DFT results

1. InTi<sub>2</sub>N (P6<sub>3</sub>/mmc): r2SCAN+rVV10 net magnetic moment μ 0.00 μB per atom
2. barium perrhenate (P-3m1): DFT (r2SCAN) net magnetic moment μ 0.00 μB per atom
3. Cd<sub>8</sub>HgMg<sub>3</sub>Te<sub>12</sub> (P1): HSEsol net magnetic moment μ 0.00 μB per atom
4. SrCu2Zn3 (Cmcm): DFT (r2SCAN) net magnetic moment μ 0.00 μB per atom
5. Y16CrSe15S16 (Cm): DFT (r2SCAN) (remark: the magnetic order is undecided) net magnetic moment μ 0.08 μB per atom
6. ZnMn<sub>2</sub>N (Cmcm): DFT (r2SCAN) net magnetic moment μ 0.00 μB per atom
7. zinc silicate phase II: r2SCANh net magnetic moment μ 0.00 μB per atom
8. zircon-type erbium phosphate: DFT (r2SCAN) (remark: 4f moments left out) net magnetic moment μ 0.00 μB per atom
9. Cd<sub>16</sub>Bi<sub>7</sub>YSb<sub>8</sub>O<sub>48</sub> (R3): r2SCANh net magnetic moment μ 0.00 μB per atom
10. Zr<sub>7</sub>PdO<sub>16</sub> (P1): DFT (r2SCAN) net magnetic moment μ 0.00 μB per atom
11. GaAg<sub>6</sub>Mg<sub>3</sub> (P2<sub>1</sub>/m): DFT (r2SCAN) net magnetic moment μ 0.00 μB per atom
12. Cu<sub>28</sub>TmLa<sub>3</sub>O<sub>48</sub> (Fm-3): r2SCAN+U (remark: 4f moments left out) net magnetic moment μ 0.00 μB per atom
13. Na2CuP (Cmcm): r2SCAN+rVV10 net magnetic moment μ 0.00 μB per atom
14. Mn<sub>2</sub>CuO<sub>6</sub> (P-31m): r2SCAN+U+rVV10 net magnetic moment μ 0.33 μB per atom
15. Sn<sub>8</sub>CdBe<sub>7</sub>Sb<sub>16</sub> (I-4): HSEsol net magnetic moment μ 0.00 μB per atom
16. Ta<sub>3</sub>TiC<sub>4</sub> (Pm-3m): DFT (r2SCAN) net magnetic moment μ 0.00 μB per atom
17. BiCaO<sub>2</sub>Cl (P2<sub>1</sub>/m): r2SCAN+rVV10 net magnetic moment μ 0.00 μB per atom
18. In<sub>5</sub>RuLa (P4/mmm): DFT (r2SCAN) net magnetic moment μ 0.00 μB per atom
19. Na3InS3 (C2/c): DFT (r2SCAN) net magnetic moment μ 0.00 μB per atom
20. ordered GaSb<sub>0.125</sub>As<sub>0.875</sub> (F-43m): DFT (r2SCAN) net magnetic moment μ 0.00 μB per atom
21. Sc<sub>6</sub>As<sub>2</sub>S (P-62m): r2SCAN+rVV10 (remark: the magnetic order is undecided) net magnetic moment μ 0.16 μB per atom
22. Au<sub>4</sub>La<sub>3</sub>Li<sub>4</sub> (Immm): DFT (r2SCAN) net magnetic moment μ 0.00 μB per atom
23. Ga<sub>5</sub>NiNp (P4/mmm): DFT (r2SCAN) net magnetic moment μ 0.00 μB per atom
24. InCu<sub>2</sub>Mg<sub>6</sub> (P-62m): DFT (r2SCAN) net magnetic moment μ 0.00 μB per atom